Simulation summary

C9H16B10N2 (P-1, no. 2); r²SCAN+rVV10; electron mass (at 13° from c): 1.7 m_e; electron mass (at 25° from [11−1]): 4.6 m_e; electron mass (at 7° from [1−10]): 9.4 m_e
actinium oxyiodide (P4/nmm, no. 129); r²SCAN+rVV10; electron mass (in the ab plane): 0.43 m_e; electron mass (along c): 1.3 m_e
CoMnAlO4 (P4122); r²SCAN+U; electron mass (in the ab plane): 0.88 m_e; electron mass (along c): 14 m_e
NaBiPd2F8 (I422); r²SCAN; electron mass (in the ab plane): 2.6 m_e; electron mass (along c): 0.92 m_e